* aqueous NO2⁻, singlet; ligand, in any protonation state: nitrite: B3LYP-D4/C-PCM with no outer waters harmonic wavenumber of the highest-frequency mode 1383 1/cm
* SiF₂ over Ru(0001) partly covered by a (2×2) O adlayer of one-quarter monolayer in hcp threefold hollows, associative (non-dissociative) adsorption at 0.99 nm⁻²: r2SCAN+rVV10 (remark: a bond of the surface opens) shortest adsorbate–surface Si–Ru distance 2.39 Å, shortest adsorbate–surface Si–O distance 1.67 Å, largest adsorption-induced change in Si-F bond length -0.006 Å
* 4H-SiC, (Si_{C}–Va_{C}) defect complex, 4H polytype, charge -1, spin 1/2, on the quasi-cubic site of C and the quasi-cubic site of C, about C1 symmetry, nucleus: C with 4 Si at 1.87 to 1.96 Å, 4.64 Å from the atom with the most spin, mean of 2 alike: r2SCAN on HSE06 geometries site spin magnetisation (Voronoi-cell integration) 0.061 electrons
* Ni at the Σ3 (112)[1-10] symmetric tilt grain boundary in fcc Cu, substituting for Cu, 3.19 solute atoms per nm²: r2SCAN + Landauer transport (remark: this method missed its lab check on pure metals' clean boundaries; the solute hardly binds there; the solute's site lies off the boundary plane; may not be converged) impurity-induced excess boundary resistance (resistance × area) 0.034 fΩ m², RA 0.139 fΩ m², ⟨R⟩, average electron reflection probability 13.6 %, G/A (Landauer) 0.9743 ×10¹⁵ S/m²
* hydroxylated anatase TiO₂(001), with 4.7 terminal OH per nm², after replacing 4.7 OH per nm² by Cl, removal of one surface atom as TiCl4(g), surface unit cell of 1.28 nm²: HSE06//r2SCAN+rVV10 (remark: not checked against measurements; an upper bound) lowest removal energy found among the sites, with any ligands supplied by the surface 3.64 eV
* Si dangling bond with two Si and one O back bonds near the Si(001)/HfSiO₄ interface, 0.6 Å into the Si from interface 2, the lower (001) face of Si against HfSiO4, total charge 0, reaction: Si• + H2 → Si-H + H: r2SCAN + harmonic transition-state theory (remark: one path at one site in one model; the released atom ends up bonded, not free; only H's modes are counted; no tunnelling; the same calculation in HSE06 missed its lab check) KIE (k_H/k_D) of the forward reaction at 125 °C 4.6, KIE (k_H/k_D) of the forward reaction at 400 °C 2.9, hydrogen/deuterium rate ratio of the back reaction at 125 °C 4.1, hydrogen/deuterium rate ratio of the back reaction at 400 °C 2.3
* initially bare GaAs(110), after adsorbing 13.3 Cl per nm², reaction HCl(g) → Cl(surface) + 1/2 H2(g), 1.35 nm² cell: HSE06//r2SCAN+rVV10 (remark: r2SCAN+rVV10 missed its lab check on metals; a rebuilt layer, which a real surface needn't reach) average reaction energy from zero to this coverage -0.39 eV
* bare Si0.5Ge0.5(100), with buckled dimers (p(2×2)), N atom (bonded to 2 C, and to Si of the surface) of intact adsorbed pyridine, coverage 0.82 per nm²: r2SCAN ΔSCF on r2SCAN+rVV10 geometries (remark: one random arrangement of the alloy; less sure, as electrons probably drifted into a level that the hole pulls down) N 1s core ionization energy (relative to the vacuum level of the surface with no adsorbate, calibrated using one experimental peak) 405.34 eV
* Ge in Fd-3m, no. 227, primary Ge recoil, 144-atom cell, T = 0 K, struck atom bound to 4 Ge atoms, initial momentum tilted about 3° from [100] and 52° from the direction of a bonding partner, Ge atom 1.5 Å forward along the recoil axis at a lateral offset of 1.9 Å: r2SCAN molecular dynamics (remark: not checked against measurements) displacement threshold T_d for residual damage of any type 16.4 eV, threshold displacement energy for Frenkel pair formation (not necessarily involving the struck atom) 16.4 eV
* gaseous Hf(NEtMe)⁺, singlet, cation of: (ethylmethylamido)hafnium: ωB97X-D3(BJ) Hf-N internuclear distance 1.907 Å
* Cl/Ge(001)-(2×1), neutral Sb atom on Ge's site, surface cell area 1.28 nm²: RPBE//r2SCAN+rVV10 (remark: r2SCAN+rVV10 missed its lab check) sixth-layer segregation energy, referenced to the ninth layer, negative if favourable -0.10 eV, segregation energy from the ninth atomic layer to the top atomic layer, with that site's Cl gone to the gas as ½ Cl2 (negative if favourable) -0.06 eV
* bixbyite In₂O₃, (Al_{In}–C_{O}) defect complex, charge +2, C1 symmetry, local vibrational mode: the 3rd highest of 7: r²SCAN (remark: the structure may be metastable in r2SCAN) fractional contribution to the mode's kinetic energy from the larger contributor of 2 oxygen atoms 1.28 Å from the defect's carbon 0.34, fraction of the mode's kinetic energy on an O atom 1.28 Å from the defect's C (smaller fraction of 2 such atoms) 0.33, kinetic energy distribution (KED) fraction for the C atom in the defect 0.20, kinetic energy distribution (KED) fraction for the Al atom in the defect 0.12